{"compound": "gaseous NbO", "system": "name: niobium monoxide", "method": "ωB97M-V//ωB97X-D3(BJ)", "contribution of niobium 5s atomic orbitals to the molecular orbital holding the excess electron in the relaxed anion [%]": 85, "proportion of the added electron's orbital lying outside the occupied shells of the free atoms at the optimized anion geometry [%]": 11, "excess-electron orbital RMS radius (optimised anion) [angstrom]": 2.5}
{"compound": "diamond cubic Si", "space_group": "Fd-3m", "system": "Zn on Si's site next to interstitial Fe, charge 0, spin 2, about Cs symmetry, nucleus: Si with 4 Si at 2.34 to 2.41 Å and 1 Fe at 2.48 Å, 2.48 Å from the atom with the most spin, mean of 2 alike", "method": "r2SCAN on HSE06 geometries", "remark": "the isotropic part lacks core polarization", "isotropic hyperfine constant a(²⁹Si) [MHz]": 0.88, "anisotropic ²⁹Si hyperfine constant b (A∥ = a + 2b) [MHz]": 1.16}
{"compound": "HfCl4 adsorbed on bare RuO2(110)", "system": "coverage 0.85 per nm², intact", "method": "r2SCAN+rVV10", "remark": "partly dissociated, with a bond stretched by over 18%; the slab's magnetism is unchecked; the slab's magnetism is probably much exaggerated", "length of the shortest adsorbate-to-surface Cl-Ru bond [angstrom]": 2.38, "length of the shortest adsorbate-to-surface Hf-O bond [angstrom]": 2.07, "largest Hf-Cl bond length change, adsorbed minus free molecule [angstrom]": 0.434}
{"compound": "Al0.67Sc0.33N constrained to the flat-layered hexagonal structure and containing 6.25% Zn on a cation basis plus compensating V_N on 2.08% of the N sublattice", "system": "fully relaxed Al29Sc16Zn3N47 supercell, one special quasi-random structure", "method": "r2SCAN+rVV10", "remark": "the same calculation in HSE06 missed its lab check", "calculated energy band gap (counting any defect levels) [eV]": 0.7}
{"compound": "In2PdCa", "space_group": "No. 63", "system": "relaxed using the r2SCAN functional, a the shortest axis and b the longest", "method": "HSE06 + Boltzmann transport with a constant mean free path", "remark": "the same calculation in r2SCAN missed its lab check", "1/(e·abs(mean R_H)) at 295 K [×10²² cm⁻³]": 6.79, "Hall mobility per nanometre of carrier mean free path (T = 295 K) [cm²/Vs]": 0.578}
{"compound": "InF3 bulk phase", "space_group": "R-3c", "system": "etch reaction InF3(s) + 2 Hacac(g) → InF(acac)2(g) + 2 HF(g)", "method": "rev-vdW-DF2//r2SCAN+rVV10", "remark": "only r2SCAN+rVV10 has a lab check's verdict", "net reaction energy per atom removed [eV]": 1.89}
{"compound": "Mo3Al8", "space_group": "No. 12", "system": "aluminum on the molybdenum site (Al_Mo), site with mult. 2, site symm. 2/m, unit cell with beta = 101°", "method": "r²SCAN", "Ω_rel (supercell size: 99 sites) [Å^3]": 5.6}
{"compound": "tetragonal (P42/nmc) Hf0.5Zr0.5O2 with Y on 3.12% of the cation sites and Ta on 3.12% of the cation sites", "system": "stress-free, one quasi-random Hf15Zr15YTaO64 cell", "method": "GGA-PBEsol", "remark": "not checked against measurements", "tr(ε_∞)/3": 5.38}
{"compound": "Ir(111) surface with a 1/4 ML (2×2) oxygen overlayer in fcc hollow sites", "system": "O atom (bonded to H and O; donating an H bond to O) of intact adsorbed H2O2, θ = 0.98 nm⁻²", "method": "PBEsol ΔSCF on r2SCAN+rVV10 geometries", "remark": "not checked against measurements; at best metastable, as a reacted form is lower", "O 1s BE shift from O bonded to H and O in H2O2 vapor, with the adsorbate-free surface's WF added [eV]": -3.62}
{"compound": "gaseous Si2H5(NiPr2)", "system": "name: (diisopropylamino)disilane", "method": "ωB97M-V//ωB97X-D3(BJ)", "remark": "the ion is at best metastable", "contribution of silicon 3p atomic orbitals to the molecular orbital holding the excess electron in the relaxed anion [%]": 49, "contribution of silicon 3s atomic orbitals to the molecular orbital holding the excess electron in the relaxed anion [%]": 18, "contribution of hydrogen 1s atomic orbitals to the molecular orbital holding the excess electron in the relaxed anion [%]": 14, "contribution of nitrogen 2p atomic orbitals to the molecular orbital holding the excess electron in the relaxed anion [%]": 9, "proportion of the added electron's orbital lying outside the occupied shells of the free atoms at the optimized anion geometry [%]": 7, "excess-electron orbital RMS radius (optimised anion) [angstrom]": 2.5}
{"compound": "amorphous ternary oxide containing indium and gallium in a mole ratio of 1 to 2", "system": "In atom (bonded to 5 O; 2.98 Å from the defect) at interstitial H (charge -1; as a hydroxyl; nearest metals In at 2.4 Å, In at 2.7 Å, In at 2.7 Å, In at 2.8 Å and In at 3.0 Å)", "method": "LAK on r2SCAN geometries", "remark": "such values missed their lab check, which had only other elements; a learned potential made the glass; it may ionize in a larger cell; metals trap two of the electrons, and in HSE06 such forms are almost never as stable as charge +1; includes a lasting rearrangement of the glass", "C_Q(¹¹⁵In) [MHz]": -154}
{"compound": "gas-phase dissociative ionization e⁻ + ZrF2(NMe2)2 → ZrF2(NMe2) + NMe2⁺ + 2 e⁻", "method": "r2SCAN-D4//ωB97X-D3(BJ)", "remark": "not checked against measurements; a ground state's spin is unsure; the ion is taken intact, though it has a lower isomer", "0 K thermochemical threshold energy [eV]": 12.13}
{"compound": "anatase-phase TiO2 in which 1 Ga and 1 Ta replace Ti atoms in a cell of 16 formula units", "system": "Pmm2 symmetry, lowest in energy of the configurations tested, relaxed at zero stress, axes as in ideal anatase (a ≤ b)", "method": "PBEsol on r2SCAN+rVV10 geometries", "remark": "this method missed its lab check", "optical dielectric constant along the a axis": 6.56, "ion-clamped dielectric constant along b": 6.54, "optical dielectric constant along the c axis": 6.00}
{"compound": "Al-for-Si substitution at the Ti(0001)/Si-terminated CoSi2(111) CSL interface", "system": "one impurity atom per 0.86 nm², near-coincidence match of 7:12 surface cells, in-plane rotation 10.9°, misfit accommodated by straining the titanium -2.2% and -2.2%", "method": "GGA-PBEsol", "remark": "the same calculation in r2SCAN missed its lab check; an idealized interface, with no sites tried inside the Ti; the partner has distorted; the fracture surfaces are metastable; the interface was relaxed in a higher electronic state; the conductor would break within itself first", "ΔW_sep per solute atom (Rice-Wang), solute on the CoSi2 fracture surface, negative for embrittlement [eV]": 0.28}
{"compound": "the aqueous half-reaction [Ir(NH3)3(H2O)3]⁴⁺ + e⁻ ⇌ [Ir(NH3)3(H2O)3]³⁺", "method": "ωB97M-V/SMD//B3LYP-D4 with 12 explicit outer waters", "remark": "the method's mean absolute error on like measurements is 0.19 V; a ligand is largely a radical, so the oxidation state is only formal", "standard reduction potential vs. SHE [V]": 3.44}
{"compound": "boron-doped wurtzite AlN (16.7% of cation sites)", "system": "(0001) thin film under -2% biaxial strain, one quasirandom Al40B8N48 supercell", "method": "r2SCAN+rVV10", "(Z*_11 + Z*_22)/2 of Al, mean, with axis 3 along c [e]": 2.54, "mean transverse (Born) effective charge Z*_T of Al for displacement and polarization along c [e]": 2.69, "(Z*_11 + Z*_22)/2 of B, mean, with axis 3 along c [e]": 2.28, "mean transverse (Born) effective charge Z*_T of B for displacement and polarization along c [e]": 2.39, "(Z*_11 + Z*_22)/2 of N, mean, with axis 3 along c [e]": -2.49, "mean transverse (Born) effective charge Z*_T of N for displacement and polarization along c [e]": -2.64}